- initially clean GaAs(110) after adsorption of 8.9 Cl atoms per nm², lateral cell area of 1.35 nm²: r2SCAN+rVV10 (remark: a rebuilt layer, which a real surface needn't reach; from a provisional projection) mean ICOHP of the intact Ga–As back bonds before modification, for surface Ga bonded to 1 Cl of the added atoms -4.97 eV, mean ICOHP per intact Ga–As back bond in the modified surface, surface Ga carrying 1 added Cl -5.16 eV